1. ZrO2(001) (monoclinic, hydroxylated, bridging OH at 7.5 nm⁻²), surface O atom (bonded to H and 2 Zr, and to Hf of the adsorbate; 0.2 Å above the adsorbate-free surface's top heavy atom) beside the adsorbed product of the step O-HfCl3* + H2O → O-HfCl2(OH)* + HCl (earlier: HfCl4 binds at O-H and loses Cl as HCl), surface coverage 0.93 nm⁻²: r2SCAN ΔSCF on r2SCAN+rVV10 geometries (remark: its lab check passed, but had no case like this; the product may have lower forms) O 1s BE (vs. E_vac of the adsorbate-free surface, one-point calibration to experiment) 537.09 eV, binding energy offset of the oxygen 1s photoemission peak from the substrate's own peak 2.07 eV, initial-state component of the O 1s binding energy shift with respect to the substrate line 0.99 eV, final-state (screening) contribution to the O 1s binding energy shift from the substrate line 1.08 eV
2. amorphous SiO2 with 4.1 OH per nm², surface O atom (bonded to Si, and to Ge of the adsorbate; level with the adsorbate-free surface's top heavy atom; one of 2 alike) beside the adsorbed product of the step O-H* + O-GeCl3* → (O)2GeCl2* + HCl (earlier: GeCl4 binds at O-H and loses Cl as HCl), coverage 0.69 per nm²: r2SCAN ΔSCF on r2SCAN+rVV10 geometries (remark: its lab check passed, but had no case like this; one small patch, and a learned potential made the glass; the surface is metastable, as it has a lower form; the product may have lower forms) O 1s BE (vs. E_vac of the adsorbate-free surface, one-point calibration to experiment) 538.09 eV, binding energy offset of the oxygen 1s photoemission peak from the substrate's own peak -0.12 eV, initial-state component of the O 1s binding energy shift with respect to the substrate line 0.11 eV, final-state (screening) contribution to the O 1s binding energy shift from the substrate line -0.23 eV
3. hydroxylated monoclinic HfO2(-111) surface (2.3 terminal OH/nm², 2.3 bridging OH/nm²), surface O atom (bonded to 2 Hf, and to C of the adsorbate; 0.9 Å below the adsorbate-free surface's top heavy atom) beside intact adsorbed CH2, surface coverage 0.76 nm⁻²: HSE06 ΔSCF on r2SCAN+rVV10 geometries (remark: its lab check passed, but had no case like this; at best metastable, as a reacted form is lower; a bond of the surface opens) O 1s BE (vs. E_vac of the adsorbate-free surface, one-point calibration to experiment) 536.39 eV, binding energy offset of the oxygen 1s photoemission peak from the substrate's own peak 1.20 eV
4. hydroxylated α-Al2O3(0001) slab carrying 15.3 bridging OH groups per square nanometer of surface, surface O atom (bonded to H and Al, and to Ta of the adsorbate; donating 2 H bonds to O; 0.3 Å above the adsorbate-free surface's top heavy atom) beside intact adsorbed Ta(OEt)5, surface coverage 0.73 nm⁻²: HSE06 ΔSCF on r2SCAN+rVV10 geometries (remark: its lab check passed, but had no case like this) O 1s BE (vs. E_vac of the adsorbate-free surface, one-point calibration to experiment) 536.05 eV, binding energy offset of the oxygen 1s photoemission peak from the substrate's own peak 1.90 eV